Computed values

* wurtzite AlN, nitrogen–boron complex (N_i–B_Al), charge +2, spin 1/2, about Cs symmetry, nucleus: Al with 4 N at 1.85 to 2.09 Å, 2.98 Å from the atom with the most spin, mean of 2 alike: DD-PBE0 on HSE06 geometries (remark: the isotropic part lacks core polarization) ²⁷Al isotropic hyperfine coupling constant 29.3 MHz, axial part b of the aluminum-27 hyperfine interaction (A∥ = A_iso + 2b) 4.31 MHz